First-principles data

When an added Ca atom in a-SiCN:H (H content 21 at.%) (for q = +2, averaged over cells with only the lowest-energy site of each counted) is calculated with r²SCAN (remark: this method missed its lab check; the glass is a bond-switching model; the guest binds to a flaw of the glass in some cells), the nearest-neighbor distance of Ca is 2.39 angstrom.